titanium at the (20-21)[1-210] symmetric tilt grain boundary in hcp ruthenium (solute on the Ru site 3.5 Å away from the interface plane, boundary area of 0.72 nm² per solute atom) was studied in DFT-r2SCAN (remark: this method missed its lab check), where its energy of the segregated solute minus that of the solute on a substitutional site in bulk Ru equals 0.02 eV.